| Formula | Case | Theory | Remark | Result |
|---|---|---|---|---|
| elementary step Ta(NH)F<sub>2</sub>* → Ta(NH)F* + F* on the N-terminated (10-11) surface of ε-phase TaN | - | harmonic transition-state theory on optB88-vdW//rev-vdW-DF2 | the same calculation in rev-vdW-DF2 missed its lab check on barriers; an earlier saddle may be higher | log10 k<sub>fwd</sub> (s⁻¹) at 200 °C 6.0; log10 k<sub>fwd</sub> (s⁻¹) at 300 °C 7.3; log10 k<sub>fwd</sub> (s⁻¹) at 400 °C 8.1; log10 k<sub>b</sub> (s⁻¹ per site, unit coverages) at 300 °C 4.9 |
| the reaction CH3OH* → CH3O* + H* on Mo(321) | - | harmonic transition-state theory on rev-vdW-DF2 | this method missed its lab check on barriers | log10 k<sub>fwd</sub> (s⁻¹) at 200 °C 11.7; log10 k<sub>fwd</sub> (s⁻¹) at 300 °C 11.9; log10 k<sub>fwd</sub> (s⁻¹) at 400 °C 12.1; log10 k<sub>b</sub> (s⁻¹ per site, unit coverages) at 300 °C -4.0; log10 of the reactive sticking probability at 300 °C 0.0 |
| the reaction SiN* → N* + Si* on Co/Si-terminated CoSi(100) | - | harmonic transition-state theory on rev-vdW-DF2 | this method missed its lab check on barriers; the saddle has no imaginary mode on a rigid slab | log10 k<sub>fwd</sub> (s⁻¹) at 200 °C 2.6; log10 k<sub>fwd</sub> (s⁻¹) at 300 °C 4.4; log10 k<sub>fwd</sub> (s⁻¹) at 400 °C 5.7; log10 k<sub>b</sub> (s⁻¹ per site, unit coverages) at 300 °C 9.1 |
| reaction IrCp(CO)2* → Ir(CO)2* + (Cp)* on Si-terminated IrSi(011) (axes b < a < c) | - | harmonic transition-state theory on RPBE//rev-vdW-DF2 | - | log10 k<sub>fwd</sub> (s⁻¹) at 200 °C 12.8; log10 k<sub>fwd</sub> (s⁻¹) at 300 °C 12.9; log10 k<sub>fwd</sub> (s⁻¹) at 400 °C 13.0; log10 k<sub>b</sub> (s⁻¹ per site, unit coverages) at 300 °C 1.0; log10 of the reactive sticking probability at 300 °C -3.5 |
| CH<sub>3</sub>CHCHC(a) → CH<sub>2</sub>CHCHC(a) + H(a) on the Si-terminated (110) face of Mo<sub>3</sub>Si | - | harmonic transition-state theory on RPBE//rev-vdW-DF2 | - | log10 k<sub>fwd</sub> (s⁻¹) at 200 °C -0.4; log10 k<sub>fwd</sub> (s⁻¹) at 300 °C 1.8; log10 k<sub>fwd</sub> (s⁻¹) at 400 °C 3.4; log10 k<sub>b</sub> (s⁻¹ per site, unit coverages) at 300 °C 7.1 |
| reaction Zn(Me-amd)* → Zn* + Me-amd* on Ru(0001) | Me-amd: N,N'-dimethylacetamidinate | harmonic transition-state theory on optB88-vdW//rev-vdW-DF2 | the same calculation in rev-vdW-DF2 missed its lab check on barriers | log10 k<sub>fwd</sub> (s⁻¹) at 200 °C 12.3; log10 k<sub>fwd</sub> (s⁻¹) at 300 °C 12.3; log10 k<sub>fwd</sub> (s⁻¹) at 400 °C 12.3; log10 k<sub>b</sub> (s⁻¹ per site, unit coverages) at 300 °C 8.5 |
| reaction Al(MeCp)(CH3)2* → Al(CH3)2* + (MeCp)* on Al/Sc-terminated Al3Sc(111) | - | harmonic transition-state theory on rev-vdW-DF2 | this method missed its lab check on barriers | log10 k<sub>fwd</sub> (s⁻¹) at 200 °C 11.9; log10 k<sub>fwd</sub> (s⁻¹) at 300 °C 12.0; log10 k<sub>fwd</sub> (s⁻¹) at 400 °C 12.2; log10 k<sub>b</sub> (s⁻¹ per site, unit coverages) at 300 °C 4.0; log10 of the reactive sticking probability at 300 °C 0.0 |
| reaction Ir(Cp)* + O* → Ir* + cyclo[CH(O)CHCHCHCH]* on Ir(111) | - | harmonic transition-state theory on rev-vdW-DF2 | this method missed its lab check on barriers; the saddle is only one stage's, and another may be higher; a much lower path may exist; DFT didn't follow the whole path | 200 °C forward rate constant per site at unit coverages, log10(k/s⁻¹) -14.4; 300 °C forward rate constant per site at unit coverages, log10(k/s⁻¹) -10.0; 400 °C forward rate constant per site at unit coverages, log10(k/s⁻¹) -6.9; log10 k<sub>b</sub> (s⁻¹ per site, unit coverages) at 300 °C 0.9 |
| reaction Al(acac)(CH3)* → Al(acac)* + CH3* on Rh(111) | acac: acetylacetonate | harmonic transition-state theory on RPBE//rev-vdW-DF2 | - | log10 k<sub>fwd</sub> (s⁻¹) at 200 °C 5.2; log10 k<sub>fwd</sub> (s⁻¹) at 300 °C 6.4; log10 k<sub>fwd</sub> (s⁻¹) at 400 °C 7.3; log10 k<sub>b</sub> (s⁻¹ per site, unit coverages) at 300 °C 1.8 |
| bond-breaking step that turns adsorbed Al(CH<sub>3</sub>)<sub>2</sub>F into adsorbed Al(CH<sub>3</sub>)<sub>2</sub> plus fluorine adatom on Al/Co-terminated CoAl(110) | - | harmonic transition-state theory on RPBE//rev-vdW-DF2 | - | log10 k<sub>fwd</sub> (s⁻¹) at 200 °C 7.6; log10 k<sub>fwd</sub> (s⁻¹) at 300 °C 8.6; log10 k<sub>fwd</sub> (s⁻¹) at 400 °C 9.3; log10 k<sub>b</sub> (s⁻¹ per site, unit coverages) at 300 °C 11.7; log10 of the reactive sticking probability at 300 °C -5.2 |
| bond cleavage in Mo(NH)(CO)<sub>3</sub>* yielding MoN(CO)<sub>3</sub>* and H* on the Mo/N-terminated (001) facet of β-phase Mo<sub>2</sub>N | - | harmonic transition-state theory on r²SCAN+rVV10//rev-vdW-DF2 | the same calculation in rev-vdW-DF2 missed its lab check on barriers | log10 k<sub>fwd</sub> (s⁻¹) at 200 °C -0.9; log10 k<sub>fwd</sub> (s⁻¹) at 300 °C 1.7; log10 k<sub>fwd</sub> (s⁻¹) at 400 °C 3.4; log10 k<sub>b</sub> (s⁻¹ per site, unit coverages) at 300 °C 3.0 |
| surface reaction SiH<sub>3</sub>CH<sub>3</sub>(ad) → CH<sub>3</sub>(ad) + SiH<sub>3</sub>(ad) on Si-terminated TiSi<sub>2</sub>(021) (C49 phase, axis order a < c < b) | - | harmonic transition-state theory on RPBE//rev-vdW-DF2 | the reactant is unbound in this method, so this means little | log10 k<sub>fwd</sub> (s⁻¹) at 200 °C -5.2; log10 k<sub>fwd</sub> (s⁻¹) at 300 °C -2.2; log10 k<sub>fwd</sub> (s⁻¹) at 400 °C -0.2 |
| the reaction CHCHCHCC* → CHCHCH* + C2* on Ni-terminated δ-Ni2Si(100) (axes b < a < c) | - | harmonic transition-state theory on RPBE//rev-vdW-DF2 | - | log10 k<sub>fwd</sub> (s⁻¹) at 200 °C 0.9; log10 k<sub>fwd</sub> (s⁻¹) at 300 °C 3.1; log10 k<sub>fwd</sub> (s⁻¹) at 400 °C 4.6; log10 k<sub>b</sub> (s⁻¹ per site, unit coverages) at 300 °C 4.0 |
| reaction Ni(acac)* → Ni(CH3C(O)CC(CH3)O)* + H* on Al/Ni-terminated NiAl(110) | acac: acetylacetonate | harmonic transition-state theory on RPBE//rev-vdW-DF2 | the barrier may be too low, as DFT didn't follow the whole path | log10 k<sub>fwd</sub> (s⁻¹) at 200 °C 2.6; log10 k<sub>fwd</sub> (s⁻¹) at 300 °C 4.5; log10 k<sub>fwd</sub> (s⁻¹) at 400 °C 5.8; log10 k<sub>b</sub> (s⁻¹ per site, unit coverages) at 300 °C 9.4 |
| the reaction NiCp2* + H* → Ni(Cp)* + CpH* on Si-terminated NiSi2(111) | - | harmonic transition-state theory on optB88-vdW//rev-vdW-DF2 | the same calculation in rev-vdW-DF2 missed its lab check on barriers; the path may rise further; only an estimate, as no saddle converged | 200 °C forward rate constant per site at unit coverages, log10(k/s⁻¹) 6.8; 300 °C forward rate constant per site at unit coverages, log10(k/s⁻¹) 8.0; 400 °C forward rate constant per site at unit coverages, log10(k/s⁻¹) 8.8; log10 k<sub>b</sub> (s⁻¹ per site, unit coverages) at 300 °C -9.5 |
| chlorine transfer from adsorbed SiH<sub>3</sub>Cl to the Si-terminated (10-11) surface of hexagonal MoSi<sub>2</sub> to form adsorbed SiH<sub>3</sub> | - | harmonic transition-state theory on RPBE//rev-vdW-DF2 | the saddle is mainly another motion than the bond's breaking; further bonds break past the saddle; the reactant is unbound in this method, so this means little | log10 k<sub>fwd</sub> (s⁻¹) at 200 °C 8.2; log10 k<sub>fwd</sub> (s⁻¹) at 300 °C 8.8; log10 k<sub>fwd</sub> (s⁻¹) at 400 °C 9.3 |
| the reaction Ti(NH)Br* → Ti(NH)* + Br* on N/Ti-terminated TiN(100) | - | harmonic transition-state theory on RPBE//rev-vdW-DF2 | - | log10 k<sub>fwd</sub> (s⁻¹) at 200 °C -1.1; log10 k<sub>fwd</sub> (s⁻¹) at 300 °C 1.3; log10 k<sub>fwd</sub> (s⁻¹) at 400 °C 3.0; log10 k<sub>b</sub> (s⁻¹ per site, unit coverages) at 300 °C 12.4 |
| the reaction Ti(CH3)* → Ti* + CH3* on Al-terminated γ-TiAl(110) | - | harmonic transition-state theory on r²SCAN+rVV10//rev-vdW-DF2 | the same calculation in rev-vdW-DF2 missed its lab check on barriers; the energy of spin polarization is rev-vdW-DF2's; may be too high, as its change with spin is borrowed; the slab's lower magnetic state isn't used | log10 k<sub>fwd</sub> (s⁻¹) at 200 °C 0.8; log10 k<sub>fwd</sub> (s⁻¹) at 300 °C 3.0; log10 k<sub>fwd</sub> (s⁻¹) at 400 °C 4.6; log10 k<sub>b</sub> (s⁻¹ per site, unit coverages) at 300 °C 9.5 |
| H-transfer step from adsorbed BH<sub>2</sub>Cl to the W(110) surface, BH<sub>2</sub>Cl* → BHCl* + H* | - | harmonic transition-state theory on rev-vdW-DF2 | this method missed its lab check on barriers | log10 k<sub>fwd</sub> (s⁻¹) at 200 °C 9.6; log10 k<sub>fwd</sub> (s⁻¹) at 300 °C 10.3; log10 k<sub>fwd</sub> (s⁻¹) at 400 °C 10.9; log10 k<sub>b</sub> (s⁻¹ per site, unit coverages) at 300 °C 8.3; log10 of the reactive sticking probability at 300 °C 0.0 |
| COH* → OH* + C* on Al-terminated Al<sub>3</sub>Ta(110) | - | harmonic transition-state theory on optB88-vdW//rev-vdW-DF2 | the same calculation in rev-vdW-DF2 missed its lab check on barriers | log10 k<sub>fwd</sub> (s⁻¹) at 200 °C 9.1; log10 k<sub>fwd</sub> (s⁻¹) at 300 °C 9.7; log10 k<sub>fwd</sub> (s⁻¹) at 400 °C 10.2 |
| dissociation of adsorbed CH<sub>2</sub>NH into adsorbed CH<sub>2</sub> and NH on the Si-terminated CoSi<sub>2</sub>(111) surface | - | harmonic transition-state theory on optB88-vdW//rev-vdW-DF2 | the same calculation in rev-vdW-DF2 missed its lab check on barriers; the barrier may be too low, as DFT didn't follow the whole path | log10 k<sub>fwd</sub> (s⁻¹) at 200 °C 2.4; log10 k<sub>fwd</sub> (s⁻¹) at 300 °C 4.4; log10 k<sub>fwd</sub> (s⁻¹) at 400 °C 5.7; log10 k<sub>b</sub> (s⁻¹ per site, unit coverages) at 300 °C 5.6; log10 of the reactive sticking probability at 300 °C -0.5 |
| the reaction SiCl3I* → SiCl2I* + Cl* on Si-terminated TiSi(210) (axes b < c < a) | - | harmonic transition-state theory on RPBE//rev-vdW-DF2 | DFT didn't follow the whole path | log10 k<sub>fwd</sub> (s⁻¹) at 200 °C 6.9; log10 k<sub>fwd</sub> (s⁻¹) at 300 °C 7.9; log10 k<sub>fwd</sub> (s⁻¹) at 400 °C 8.6; log10 k<sub>b</sub> (s⁻¹ per site, unit coverages) at 300 °C -3.5; log10 of the reactive sticking probability at 300 °C -9.3 |
| reaction Ru(dmbd)* → Ru* + dmbd* on Ru/Si-terminated CsCl-type RuSi(110) | dmbd: 2,3-dimethylbutadiene | harmonic transition-state theory on RPBE//rev-vdW-DF2 | the barrier may be too low, as DFT didn't follow the whole path; DFT didn't follow the whole path; the saddle is mainly another motion than the bond's breaking | log10 k<sub>fwd</sub> (s⁻¹) at 200 °C -10.3; log10 k<sub>fwd</sub> (s⁻¹) at 300 °C -6.2; log10 k<sub>fwd</sub> (s⁻¹) at 400 °C -3.3; log10 k<sub>b</sub> (s⁻¹ per site, unit coverages) at 300 °C 8.3 |
| reaction NbCp(CO)2* → Nb(CO)2* + (Cp)* on Si-terminated NbSi2(10-12) | - | harmonic transition-state theory on optB88-vdW//rev-vdW-DF2 | the same calculation in rev-vdW-DF2 missed its lab check on barriers; a much lower path may exist; DFT didn't follow the whole path | log10 k<sub>fwd</sub> (s⁻¹) at 200 °C -8.0; log10 k<sub>fwd</sub> (s⁻¹) at 300 °C -3.9; log10 k<sub>fwd</sub> (s⁻¹) at 400 °C -1.1; log10 k<sub>b</sub> (s⁻¹ per site, unit coverages) at 300 °C 3.0 |